| formula | space group | theory | remark | result |
|---|---|---|---|---|
| In2SeS | Pmn21 | PBEsol+D3(BJ) | doubtful: it relaxed to a cell whose proportions differ from the given one's by over 8% | formation energy per atom -0.62 eV/atom |
| Zn2VAsO7 | Cm | PET-OMat-S (machine-learned potential) | - | mean atomic volume 12.6 Å^3/atom |